crystal; space group; system; functional; result
Zn11NiHf; P-1; -; HSE06; electronic density of states near the Fermi level (within about 0.4 eV) 0.240 states/eV per atom
Bi2Te3-type diindium tritelluride; -; -; HSE06+D3(BJ); electronic density of states near the Fermi level (within about 0.4 eV) 0.198 states/eV per atom
Si7C3; Cm; Sb on the Si site (SbSi) (site 4 of 7), substitution level 1/21; LDA; electronic density of states near the Fermi level (within about 0.4 eV) 0.134 states/eV per atom
Cu2InSn; Pmc21; -; LDA; electronic density of states near the Fermi level (within about 0.4 eV) 0.333 states/eV per atom
Ga2Sc5Si; Fmmm; -; r2SCAN; electronic density of states near the Fermi level (within about 0.4 eV) 0.996 states/eV per atom
Sr2Cu3S2O3; Imm2; -; v2-sregTM; electronic density of states near the Fermi level (within about 0.4 eV) 0.476 states/eV per atom
CuPd3Y4; Pmm2; neutral Pd self-interstitial (Pd_i), supercell of 32 atoms; OFR2; electronic density of states near the Fermi level (within about 0.4 eV) 0.669 states/eV per atom
PdTaTe5; Cmcm; -; LDA; electronic density of states near the Fermi level (within about 0.4 eV) 0.330 states/eV per atom
NiTi2; Fd-3m; In on the Ti site (InTi) (6-fold site), substitution level 1/16; optB88-vdW; electronic density of states near the Fermi level (within about 0.4 eV) 1.425 states/eV per atom
FeV3Hf2; R-3m; neutral missing Hf atom (Va_Hf), supercell of 24 atoms; r2SCAN-L; electronic density of states near the Fermi level (within about 0.4 eV) 1.253 states/eV per atom
Ir7Ru9; P3m1; -; MS1; electronic density of states near the Fermi level (within about 0.4 eV) 0.883 states/eV per atom
Ti2Si3; P63/mmc; neutral Si vacancy (7-fold site), 40-atom cell; HSE06; electronic density of states near the Fermi level (within about 0.4 eV) 0.389 states/eV per atom
YbIr2; Fd-3m; -; r2SCAN; electronic density of states near the Fermi level (within about 0.4 eV) 0.806 states/eV per atom
beta-AuTi3; Pm-3n; Ni on the Ti site (NiTi), substitution level 1/24; r2SCAN+rVV10; electronic density of states near the Fermi level (within about 0.4 eV) 0.962 states/eV per atom
ZnAg5Mg; P4/mmm; neutral Ag-on-Mg antisite (AgMg), supercell of 28 atoms; PBEsol; electronic density of states near the Fermi level (within about 0.4 eV) 0.305 states/eV per atom
AlNb2Sb3; P-4m2; neutral Al-on-Sb antisite (AlSb) (8-fold site), supercell of 24 atoms; PBEsol; electronic density of states near the Fermi level (within about 0.4 eV) 0.356 states/eV per atom
Rh2MoW; I4/mmm; -; HSE06; electronic density of states near the Fermi level (within about 0.4 eV) 0.416 states/eV per atom
Pd9Fe2Mg; P4/mmm; Cr on the Fe site (CrFe), substitution level 1/8; PBEsol; "electronic density of states near the Fermi level (within about 0.4 eV) 0.889 states/eV per atom; spin polarisation in the vicinity of the Fermi level -12.32 %; total spin moment ms of the cell 32.65 Bohr magnetons; maximum atom-resolved spin moment 3.307 Bohr magnetons"
Ag4Mg7Ca3; C2/m; neutral Mg self-interstitial (Mg_i), supercell of 42 atoms; r2SCAN+SOC; electronic density of states near the Fermi level (within about 0.4 eV) 0.493 states/eV per atom
SnRu6Hf5; Immm; neutral interstitial B atom (B_i), supercell of 24 atoms; BEEF-vdW; electronic density of states near the Fermi level (within about 0.4 eV) 0.343 states/eV per atom
IrCa2O4; Cmmm; neutral Ca self-interstitial (Ca_i), supercell of 28 atoms; HSE06; electronic density of states near the Fermi level (within about 0.4 eV) 0.257 states/eV per atom
VW3S4Se4; Cm; -; MVS; electronic density of states near the Fermi level (within about 0.4 eV) 0.274 states/eV per atom
Al6Ag; I4/mmm; -; r2SCAN; electronic density of states near the Fermi level (within about 0.4 eV) 0.302 states/eV per atom
Hf11WO3; P1; far pair; PBEsol; "electronic density of states near the Fermi level (within about 0.4 eV) 0.660 states/eV per atom; pair interaction energy (negative = attractive) -0.032 eV"